Calculated properties

formula, symmetry, case, functional, remark, result
"MoO2Br2* → MoO2Br* + Br* on H-precovered, Si-terminated tetragonal MoSi2(112) (7.3 H/nm²)", -, surface cell area 1.24 nm², r²SCAN+rVV10//rev-vdW-DF2, "the same calculation in rev-vdW-DF2 missed its lab check on clean surfaces' barriers; the surface itself rearranges; the layer rearranges into a higher form than its reference, and a lower one may exist; the saddle has no imaginary mode on a rigid slab", activation energy (E_a) relative to the adsorbed reactant state 1.02 eV
"Ir growth on Ir(111) by thermal ALD, half-cycle A: Ir(CH2CHCH2)(CO)3, half-cycle B: N2O", -, "doses: 10 Pa for 2 s then 100 Pa for 10 s, with 5 s purges", a mean-field microkinetic model on RPBE//rev-vdW-DF2 (worse than guessing on published processes), "this model missed its lab check; the model has no sink for the precursor's carbon, so any that stays limits growth; self-limited growth, with solid C favoured; the cycles swing, perhaps falsely, and their mean is taken", net growth per cycle (GPC) of Ir at 100 °C 0.15 atoms/nm²
Al4 As1 Sb3, P-43m, "Al-site Ag, atomically ordered alloy", hybrid DFT (HSE06), -, "maximum stable charge state, q_max 0.00 e; q_min (lowest stable charge state) -2 e"
surface-bound SiI2OH on silicon-terminated Mo5Si3(110), -, -, optB88-vdW//rev-vdW-DF2, "the same calculation in rev-vdW-DF2 missed its lab check; some starts fell apart, so it may be short-lived", "formation energy relative to H2O(g), SiH4(g), HI(g) and H2(g) -3.89 eV"
F segregated at the Σ5 (310)[001] symmetric tilt grain boundary in fcc Au, -, "on an Au site in the boundary plane, one solute per 0.54 nm²", DFT (r2SCAN), this method missed its lab check, segregation energy ΔE_seg from a bulk Au substitutional site (negative if bound) -0.25 eV
HCHO(ads) → CH2(ads) + O(ads) on Ru(0001) at a F precoverage of 11.8 nm⁻², -, surface cell area 1.02 nm², rev-vdW-DF2, "this method missed its lab check on clean surfaces' barriers; the barrier may be far too high, as the path may not begin at the reactant's lowest pose", "activation energy (E_a) relative to the adsorbed reactant state 2.12 eV; reverse activation barrier from the separately adsorbed products 1.50 eV; apparent activation energy relative to the gas-phase reactant 0.93 eV; transition-state energy relative to that on the clean surface, both referenced to the gas phase 1.49 eV"
amorphous ternary oxide containing gallium and zinc in a mole ratio of 1 to 1, -, "O atom (neighbours Ga at 1.89 Å (which has 5 O), Ga at 1.91 Å (5 O), Zn at 2.09 Å (4 O), Zn at 2.32 Å (5 O); 3.71 Å from the defect) at an O vacancy (charge +2; the missing O was bonded to 1 Ga and 3 Zn; nearest metals Ga at 2.1 Å, Zn at 2.7 Å, Zn at 2.8 Å, Zn at 2.9 Å and Ga at 3.2 Å), smeared by 1 eV, energy axis anchored to the peak position measured for ZnO", r²SCAN with half a core hole, such values missed their lab check; a learned potential made the glass; includes a lasting rearrangement of the glass, "O K-edge onset energy (σ = 0.25 Mb) 532.37 eV; O K-edge XAS intensity-weighted average energy (IWAE, 528–548 eV) 538.82 eV; X-ray absorption peak energy E_p (O K edge, 1st of 2 peaks) 535.3 eV; energy of the 2nd of 2 maxima in the oxygen K-edge X-ray absorption spectrum 539.6 eV"
amorphous ternary oxide containing indium and zinc in a mole ratio of 1 to 5, -, "O atom (of a hydroxyl; neighbours Zn at 1.97 Å (which has 5 O), Zn at 2.05 Å (5 O), Zn at 2.09 Å (5 O); H at 0.969 Å; 0.97 Å from the defect) at interstitial H (charge +1; as a hydroxyl; nearest metals Zn at 2.4 Å, Zn at 2.5 Å, Zn at 2.5 Å, Zn at 2.6 Å and Zn at 2.6 Å)", LAK ΔSCF on r²SCAN geometries, "a learned potential made the glass; includes a lasting rearrangement of the glass; without the cell's charged background, about 0.2 eV higher per unit of positive charge", "O 1s chemical shift in binding energy, referenced to the average of all O sites in the defect-free film 1.42 eV"
cubic CaF2, -, "La_i migration, path: the lowest for long-range travel, charge +3", hybrid DFT (HSE06), not checked against measurements, "lowest principal value of the elastic dipole difference, saddle point minus orientation-averaged ground state (positive = expansive) 6.6 eV; intermediate principal value of the saddle-point elastic dipole tensor relative to the orientation-averaged ground state (positive = expansive) 10.8 eV; maximum eigenvalue of the elastic dipole difference P_saddle − ⟨P_gs⟩, with ⟨ ⟩ the average over orientations (positive = expansive) 12.6 eV"
gaseous MoH2F2, -, name: difluorodihydridomolybdenum, G0W0@ωB97X-D3(BJ)//ωB97X-D3(BJ), not checked against measurements; a ground state's spin is unsure, "BE of occupied level 1 (levels counted from the highest, degeneracies grouped) 9.5 eV; BE of occupied level 2 (levels counted from the highest, degeneracies grouped) 10.2 eV; BE of occupied level 3 (levels counted from the highest, degeneracies grouped) 12.4 eV; BE of occupied level 4 (levels counted from the highest, degeneracies grouped) 12.4 eV; BE of occupied level 5 (levels counted from the highest, degeneracies grouped) 12.7 eV; BE of occupied level 6 (levels counted from the highest, degeneracies grouped) 12.7 eV"
pseudomorphic Si0.5Ge0.5 layer on the Si(001) substrate, -, Ge atom (bonded to 4 Si at 2.39 to 2.40 Å; 3.9 Å from the defect's centre; 0.7 Å into the Si0.5Ge0.5 from the interface) at a Si vacancy (charge 0; 3.5 Å into the Si0.5Ge0.5 from the interface) in a stack, hybrid DFT (HSE06), one small model of the interface, Ge IAO charge (ground state) -0.09 e
reaction TiBr4* + H* → TiBr3* + HBr* on Al-terminated γ-TiAl(110) precovered with 8.8 H per nm², -, surface cell area 1.37 nm², harmonic transition-state theory on optB88-vdW//rev-vdW-DF2, "the same calculation in rev-vdW-DF2 missed its lab check on clean surfaces' barriers; the layer rearranges into a higher form than its reference, and a lower one may exist; the path's real top is probably higher; only an estimate, as no saddle converged; may be too fast, as any rise to the separated fragments isn't counted", "log10 of the forward rate constant in s⁻¹ at 200 °C, per site at unit coverages -12.9; log10 of the forward rate constant in s⁻¹ at 300 °C, per site at unit coverages -8.2; log10 of the forward rate constant in s⁻¹ at 400 °C, per site at unit coverages -4.9"
the transition state of the gas-phase protolysis TiFI3 + HI → TiI4 + HF, -, singlet path, ωB97X-D3(BJ), -, H···F separation in the nascent bond 1.25 Å; forming-bond H-F Mayer BO 0.32
SiGe (F-43m) with 6.25% of the Ge atoms replaced by Mg (1.5×10²¹ cm⁻³), -, "ordered alloy, neutral dopants in a periodic supercell, undoped r2SCAN lattice parameters, without SOC", DFT (r2SCAN), not checked against measurements, conduction valley offset ΔE_L from the band edge (undoped host) 0.421 eV
otherwise H-terminated Si(110), -, "reaction C2H4(g) → C2H4* (addition to dangling bonds; one C atom bonds to each site) at two top atoms that face each other across a trough (bare Si and bare Si), 1.25 nm² surface cell", r²SCAN+rVV10, not checked against measurements, energy of the product relative to the separated reactants -2.96 eV
rearranged form of amorphous Si3N4 with NH2 and NH, -, "one impact of a neutral 50 eV Ar atom, incident at 55° from the normal, on a line that passes 1.34 Å from H 2.4 Å below the top and 1.36 Å from N 3.0 Å below the top, slab at 0 K", r²SCAN molecular dynamics, "one trajectory, not a mean; a learned potential made the glass", "end-of-run kinetic energy of the non-escaping atoms at t = 283 fs 9.70 eV; change in potential energy ΔU at the end of the trajectory, t = 283 fs 13.48 eV; energy dissipated by the damping representing the surrounding solid by the end of the 283 fs run 14.88 eV"
N occupying a lattice site of Si with additional H near the interface between a film of Si3N4 and its Si(001) substrate, -, 9.0 Å on the silicon side of interface no. 2, hybrid DFT (HSE06), one site in one model; this method missed its lab check, "isotropic 29Si hyperfine splitting constant of the atom bearing the most spin density, in the +1 charge state -95.1 MHz"
zinc blende ZnO with Sn on 2.08% of the cation sites and compensating vacancies on 2.08% of the cation sites, -, "stress-free, one quasi-random Zn46SnO48 cell", DFT (r2SCAN), not checked against measurements, total energy difference with respect to the wurtzite phase 27.4 meV per formula unit
4H-SiC, P63mc, "Cl on C's site next to Mg on Si's site, in its lowest form at each charge", DFT (r2SCAN), not checked against measurements, "Ω_rel at q = 0 17.0 Å^3; biaxial strain coefficient of the formation energy, (001) plane, tensile strain positive, charge state q = 0 -437 meV/%; strain derivative of the defect formation energy for uniaxial stress along [100] (tensile strain positive), charge state 0, minimum over defect orientations -223 meV/%; highest slope of formation energy vs. tensile strain among defect orientations, uniaxial stress along [100], charge 0 -146 meV/%"
glassy ZnSnO3, -, "reaction Zn-O + HCl → Zn-Cl + H-O of one molecule with one Zn-O bond, at one 2 Å bond picked for a low transition state and for a low product, with the attacked Zn bonded to 4 O, and the leaving O to 1 Zn and 2 Sn at angles of 102° and 117° to the bond", r²SCAN+rVV10, this method missed its lab check on reaction energies; a learned potential made the glass; other bonds change too; the search is unsure in glasses with a metal; the molecule falls apart with no barrier; includes a lasting rearrangement of the glass, "ΔG_rxn (25 °C, each gas at 1 bar) 0.00 eV; ΔG_rxn (400 °C, each gas at 1 bar) 0.60 eV; ΔG_rxn (900 °C, each gas at 1 bar) 1.38 eV"
Pt, Fm-3m, "Al migration by the vacancy mechanism, path: the lowest for long-range travel, on Pt's site, paired with a vacancy of Pt", DFT (PBEsol), this method missed its lab check, "migration volume (positive if pressure raises the barrier) 2.2 Å^3; biaxial strain sensitivity of the activation energy for migration, (111) plane, tension positive, signed minimum over orientations -57 meV/%; biaxial strain sensitivity of the activation energy for migration, (111) plane, tension positive, signed maximum over orientations -14 meV/%; min. dE_m/dε over orientations (uniaxial stress ∥ [100], tensile ε > 0) -79 meV/%; max. dE_m/dε over orientations (uniaxial stress ∥ [100], tensile ε > 0) 30 meV/%"
"Ge(110):H with one H on every top-layer Ge atom, after uptake of 2.9 HCl per nm²", -, 1.36 nm² surface cell, r²SCAN+rVV10, "a rebuilt layer, which a real surface needn't reach", "n_bb,broken per simulation cell 4"
Al1 In1 P2, P-4m2, "Al-site Y, using elemental reference phases for the atomic chemical potentials", rev-vdW-DF2 with HSE06 band edges, not checked against measurements, defect formation energy with E_F halfway between the VBM and CBM -0.21 eV; most stable charge state with the Fermi level at midgap 0.00 e
Si2 Ti1, Cmcm, "suspended (010)-oriented film, 2.93 nm in thickness,, 21-atomic-layer slab, both surfaces Si-terminated, unrelaxed spacing of 1.99 Å to the subsurface Ti layer, T = 300 K, transport along [001]", DFT (r2SCAN), not checked against measurements, ballistic Landauer conductance per width 16.6 G₀/nm; G_ballistic/A 0.439 ×10¹⁵ S/m²; bulk-normalized ballistic conductance per area 1.17; (σ/τ)/(σ/τ)_bulk at equal constant τ 1.07
Ga on the As sublattice near the interface of an In0.5Ga0.5As film pseudomorphic to InP(001), -, "In0.5Ga0.5As side of interface 1, d = 6.7 Å, NN = 2 Ga + 2 In", hybrid DFT (HSE06), one site in one model, "total spin moment in charge state 0 0.00 μB; shortest bond length of the Ga atom, to Ga, charge state 0 2.421 Å; IAO atomic charge of Ga for the defect in charge state 0 -0.17 e"
single magnesium atom on the (110) face of tantalum, -, adsorbed without reacting with the surface, DFT (PBEsol), the same calculation in r2SCAN+rVV10 missed its lab check, energy required to remove the adatom from the surface to vacuum as a free atom 2.15 eV
near-interface oxygen vacancy in a-La2O3/a-HfO2, -, "mixed Hf/La coordination (3 Hf, 1 La), 1.2 Å inside a-HfO2 from interface 2, E_F at the top of the a-La2O3 valence band, μ set by molecular O2", DFT (r2SCAN), one site in one model; a lower structure may be missing; not checked against measurements, defect formation energy E_f for q = +2 -0.07 eV
C1 Ta1, Fm-3m, "C-site Pd, element-rich limits at μ_i = μ_i(pure element) or where a vacancy formation energy reaches zero, other compounds neglected", RPBE on r²SCAN geometries, not checked against measurements, "solution energy of Pd under Ta-rich conditions, relative to bulk Pd 3.52 eV; solution energy of Pd under C-rich conditions, relative to bulk Pd 3.93 eV"
Sb_3 cluster on monolayer MoSe2, -, "lowest-energy geometry found, no chemical reaction with the support", r²SCAN+rVV10, this method missed its lab check; a much lower form may have been missed, "average adatom–adatom binding energy per atom of the cluster, isolated-adatom reference (positive = attractive) 1.68 eV; adatom detachment energy (one atom, final state an isolated adatom) 2.39 eV; binding energy per atom relative to free atoms (positive = bound) 1.95 eV"
RuSi, Pm-3m, "K migration by the vacancy mechanism, on Si's site, paired with a vacancy of Si", optB86b-vdW on r²SCAN geometries, not checked against measurements; activation energies built on it missed their lab check, "migration barrier in all three dimensions 1.50 eV; highest saddle-point energy for solute jumps, relative to the most stable solute–vacancy pair 1.32 eV"
initially bare MgO(100) after substitution of 5.7 O/nm² by S, -, 1.41 nm² surface cell, r²SCAN+rVV10, "a rebuilt layer, which a real surface needn't reach", "n_bb,broken per simulation cell 5"
Al3 In1 P4, P-43m, "Al-site Ba, atomically ordered alloy", hybrid DFT (HSE06), not checked against measurements, zero-phonon transition energy for electron capture by the q = 0 defect 1.48 eV; reorganisation energy λ for electron capture by a centre of charge 0 0.29 eV; average vibrational quantum for electron capture by a centre of charge 0 26 meV; classical ΔE_b for nonradiative electron capture at charge 0 1.26 eV; peak emission energy E_em for electron capture at charge 0 (if radiative) 1.20 eV; full width at half maximum of the emission band at 300 K for electron capture at charge 0 0.30 eV